Fe4Pt4Ni5 (space group P-1), Co_Ni center (next to 4 Fe and 8 Ni), 1-in-10 replacement | hybrid DFT (HSE06) (remark: doubtful: it includes the strain energy of another functional's geometry) | substitution energy 0.27 eV
Na2MnSiSe4 (space group P-4), neutral V_Na center (site 1 of 3), periodic cell with 32 atoms | DFT (PBEsol) | total magnetization of the cell 1 μ_B | maximum site-projected spin moment 4.174 μ_B
SrCo2N2 (space group I4/mcm), (100) facet, 12.0-Å-thick slab | HISS+SOC | computed electronic band gap 0.81 eV
Al6BP7 (space group R3m), neutral V_Al center (site 5 of 6), 56-site supercell, all Δμ = 0 relative to the elemental phases | r2SCAN+rVV10 (remark: doubtful: it includes the strain energy of another functional's geometry) | formation energy E_f 5.09 eV
Ba2InSbSe5 (space group P21), Cl_Se center (next to 1 In and 2 Sb), 1-in-20 replacement | BEEF-vdW (remark: doubtful: it includes the strain energy of another functional's geometry) | substitution energy -0.57 eV
Ba2CuGa7 (space group C222), Zn substituting for Ga (site 1 of 5), 1 in 21 | DFT (r2SCAN) | substitution energy 0.29 eV
RuPt9Pd2 (space group P4/mmm), Al_Pt center (site 1 of 4), 1-in-18 replacement | DFT (r2SCAN) | substitution energy -2.62 eV
PdNi2Sn4 (space group C2/m), (110) facet, 3.9-Å-thick slab | hybrid DFT (HSE06) | computed electronic band gap 0.00 eV
MgCu2 (space group P63/mmc), Ag_Mg center, 1-in-12 replacement | r2SCAN+rVV10 | substitution energy 0.43 eV
Fe3Co2Pt2Ni5 (space group Pmm2), neutral Co_Pt center (next to 4 Co, 4 Fe, 2 Ni and 2 Pt), 48-site supercell, all Δμ = 0 relative to the elemental phases | DFT (r2SCAN) | formation energy E_f 0.51 eV
VPt (space group P4/mmm) | rMGGAC | computed electronic band gap 0.00 eV
Ti2AgAl5 (space group P4/mmm), Ge_Al center (next to 8 Al and 4 Ti), 1-in-20 replacement | HSE03 | electronic DOS in a window of about ±0.4 eV centered on the Fermi energy 0.360 states/eV per atom
CoNi2Al4 (space group R-3m) | DFT (r2SCAN) | length of lattice vector a 4.003 Å | c-axis lattice parameter 19.40 Å | D_calc 5.261 g/cm3 | mean nearest-neighbor separation 2.425 Å | shortest interatomic distance 2.406 Å
Ta3B2 (space group P4/mbm), Cu_Ta center (12-fold site), doped with 8.33% copper | DFT (r2SCAN) | length of lattice vector a 6.132 Å | c-axis lattice parameter 3.275 Å | average distance from the dopant site to its 12 nearest neighbors 2.693 Å | ΔV_atom/V_atom -1.991 %
Na3Sr2CaSb2Bi (space group Amm2), neutral Sr_Ca center, periodic cell with 36 atoms | GW (G0W0@r2SCAN) | computed largest energy gap near the Fermi level 1.481 eV | computed ε(lowest unoccupied) − ε(highest occupied) 1.481 eV
Ba2SnGe (space group Amm2), (010) surface, 10.3 Å film | hybrid DFT (HSE06) (remark: doubtful: it includes the strain energy of another functional's geometry) | surface energy per unit area 0.74 J m-2
Pt (platinum) (space group P63/mmc), (10-10) facet, 9.5-Å-thick slab | DFT (r2SCAN) | work function 5.56 eV [observed: Pt (Fm-3m): work function 5.64 eV (polycrystal, photoelectric effect)]
Ga6AlAs7 (space group R3), neutral Ga vacancy (site 1 of 2), 42-atom cell | DFT (PBEsol) (remark: doubtful) | total magnetization of the cell 0.147 μ_B | maximum site-projected spin moment 0.015 μ_B
Hf2Ti3C4 (space group C2/m), Si substituting for C (next to 1 Hf and 5 Ti), 1 in 12 | DFT (r2SCAN) | electronic DOS in a window of about ±0.4 eV centered on the Fermi energy 0.282 states/eV per atom
K2NH5 (space group Cm) | DFT (PBEsol) | B0 13 GPa
CrPd4, film with its surfaces parallel to the (001) planes, thickness ≈ 8 Å, Ta substituted for the outermost Cr | DFT (PBEsol) | electronic DOS in a window of about ±0.2 eV centered on the Fermi energy 0.906 states/eV per atom | spin polarisation in the vicinity of the Fermi level 13.78 % | maximum site-projected spin moment 3.176 μ_B
Sc2BiO (space group P4/nmm) | DFT (PBEsol) (remark: without LO-TO splitting) | ω_max(Γ) 428 cm⁻¹
Ga2Al3O8 (space group C2/m), (100) facet, 13.5-Å-thick slab | hybrid DFT (HSE06) (remark: doubtful: it includes the strain energy of another functional's geometry) | surface energy per unit area 1.06 J m-2
LaGeI (space group P-3m1), neutral Ge interstitial, 24-atom cell | r2SCAN-L | electronic DOS in a window of about ±0.4 eV centered on the Fermi energy 0.271 states/eV per atom
Sn3SiO8 (space group P3m1) | DFT (r2SCAN) | electron effective mass 0.40 mₑ
Au5Cu4 (space group I4/mmm) | SevenNet-0 (machine-learned potential) | elastic constant C44 32.70 GPa | ν (Hill average) 0.433 | isotropic aggregate VP 3.357 km s⁻¹ | transverse sound velocity vt of the polycrystalline aggregate 1.150 km s⁻¹ | θD^el 156.4 K
SiSe2 (silicon diselenide) (space group P-4m2) | HSE06+D3 | computed electronic band gap 1.94 eV [observed: SiSe2 (phase not stated): band gap 2.4 eV]
MnSbTe (space group P3m1) | r2SCAN+rVV10 | B0 32 GPa
NiAuBi3 (space group P21/m) | DFT (LDA) | average volume per atom 23.7 Å³ per atom
Co6Al5Ge (space group Cmmm), Cu_Co center (14-fold site), doped with 16.7% copper | DFT (LDA) | electronic DOS in a window of about ±0.4 eV centered on the Fermi energy 0.619 states/eV per atom | spin polarisation in the vicinity of the Fermi level 2.34 %
Ba3InSe4Cl (space group I4/mcm), neutral V_Ba center (14-fold site), periodic cell with 36 atoms | DFT (r2SCAN) | total magnetization of the cell 1.999 μ_B | maximum site-projected spin moment 0.122 μ_B
TaMnTe2 (space group P21/c), two-dimensional (2D) nanosheet, thickness 1 layer | HSE06+D3(BJ) | computed electronic band gap 0.00 eV